First-principles data

- trigonal Li2PuBr6 in P-31m: r2SCAN+rVV10 local magnetic moment on Pu 4.02 Bohr magnetons, local magnetic moment on Br -0.04 Bohr magnetons
- monoclinic TiPdAu6 in C2/m: r2SCAN meta-GGA local magnetic moment on Ti 0.35 Bohr magnetons